{"compound": "ScNbCo2Bi2", "space_group": "I-42d", "method": "HSE06", "computed bandgap energy [eV]": 1.4}
{"compound": "Heusler DyPd₂Sn", "method": "r2SCAN", "remark": "4f moments left out", "magnetization M [μB per atom]": 0.0}
{"compound": "ZrNI", "space_group": "P21/c", "method": "r2SCAN+rVV10", "E_exfol [meV/Å^2]": 14.1}
{"compound": "GaAsBr", "space_group": "P-3m1", "method": "r2SCAN+rVV10", "effective hole mass m_h* along the direction of largest mass [mₑ]": 4.31, "splitting between the top two valence bands at the VBM [eV]": 0.00, "smallest splitting between the lowest and next conduction bands near the conduction band minimum [eV]": 0.53, "minimum splitting between the top two valence bands near the VBM [eV]": 0.00, "absolute CBM offset between spin channels [eV]": 0.00, "magnitude of the exchange splitting of the valence band edge [eV]": 0.00}
{"compound": "BiSbTe₂", "space_group": "P3m1, no. 156", "method": "r2SCAN", "magnetization M [μB per atom]": 0.0}
{"compound": "Li₄SrP₂", "space_group": "R3̄m, no. 166", "method": "PBEsol, quasi-harmonic to first order", "orientationally averaged linear TEC α at T = 300 K (GGA-PBEsol) [×10⁻⁶ K⁻¹]": 19.5, "average Grüneisen parameter at 300 K (PBEsol)": 1.22, "(∂P/∂T)_V at 300 K from PBEsol [MPa/K]": 2.48}
{"compound": "Y₃Co₂Ge₃", "space_group": "Cmcm, no. 63", "method": "r2SCAN", "mass density [g/cc]": 6.54, "ΔE vs. competing phases [meV per atom]": 11, "cohesive energy [eV/atom]": 4.91, "density of states at the Fermi level [per eV per atom]": 0.32}
{"compound": "LiPdSb", "space_group": "F4̄3m, no. 216", "method": "PBEsol with the coupling to phonons", "Sommerfeld constant γ [mJ/(mol K²)]": 5.02}
{"compound": "CsCu₂S₂", "space_group": "I4/mmm, no. 139", "system": "wavelength: 1400, thickness: 10", "method": "r2SCAN", "b* (yellowness/blueness)": 30, "chroma": 33, "fraction of incident solar radiation absorbed by a flat surface [%]": 73, "visible light transmittance of a 10 nm thick film [%]": 71, "width of the spectral range with hyperbolic behavior [eV]": 0.41}
{"compound": "YAuSn", "space_group": "P63mc", "method": "PBEsol", "intrinsic resistivity at 300 K [μΩ·cm]": 43}
{"compound": "NaSm(CO₃)₂", "space_group": "R3̄, no. 148", "method": "r2SCAN", "remark": "4f moments left out", "magnetization M [μB per atom]": 0.0}
{"compound": "NaZnP", "space_group": "Pnma, no. 62", "method": "r2SCAN", "mean atomic volume [Å³/atom]": 18}
{"compound": "Mg4Nb2O9", "space_group": "P-3c1", "method": "r2SCAN", "computed E_g (direct) [eV]": 4.16}
{"compound": "Ca₂LaAlO₅", "space_group": "P4mm, no. 99", "method": "r2SCAN", "magnetization M [μB per atom]": 0.0}
{"compound": "ZnICl", "space_group": "P31", "method": "r2SCAN+rVV10", "min ω_opt(Γ) [cm-1]": 29, "frequency of the highest optical mode at the Γ point (LO–TO splitting included) [cm-1]": 305, "average frequency of the IR-active modes [cm-1]": 95}
{"compound": "CsTa₂HO₅", "space_group": "I4₁md, no. 109", "method": "r2SCAN", "mean atomic volume [Å³/atom]": 16}